## K₂NpSnO₆ [No. 225]
r²SCAN results
abs(m_spin) on Np (SOC): 0.94 μB

## CaAg₅Ga₇ [No. 44]
r²SCAN results
Ca 3d contribution to N(EF) in states per eV per Ca atom: 0.32
Ag 4d contribution to N(EF) in states per eV per Ag atom: 0.053
Ga 4s contribution to N(EF) in states per eV per Ga atom: 0.094
Ga 4p contribution to N(EF) in states per eV per Ga atom: 0.27

## NaCaHoBr₆ [No. 163]
HSE06 results
remark: 4f levels left out
calculated energy band gap: 5.37 eV

## Sm₄Ge₃S₁₂ [No. 161]
r²SCAN results
ΔHf: -1.47 eV/atom

## Ag₃PdF₈ [No. 166]
r²SCAN results
λ_dip (reflectance): 620 nm
reflectance at the dip minimum: 15 %

## La₂RuCu [No. 38]
r²SCAN results
(ρλ)_max (worst transport axis): 20.4 ×10⁻¹⁶ Ω m²

## Ni2AlP [P21/c]
r²SCAN results
ratio of absorption cross-section to particle volume for a small sphere suspended in water at wavelengths of 400 to 700 nm: 15 μm²/μm³
ratio of absorption cross-section to particle volume for a small sphere suspended in water at wavelengths of 700 to 1350 nm: 5.5 μm²/μm³

## InAsS3 [Cmc21]
r²SCAN+rVV10 results
hole DOS effective mass: 2.0 m_0
hole effective density of states (Nv) at 300 K: 6.8e+19 per cm³
splitting of the top two valence bands: 0.54 eV